DFT results

monoclinic Sr$_{3}$Ag$_{8}$Zn$_{3}$ [C2/m, monoclinic] was studied in r2SCAN meta-GGA, where its Ag–Zn nearest-neighbor distance equals 2.64 angstrom and its Sr–Ag nearest-neighbor distance equals 3.21 angstrom.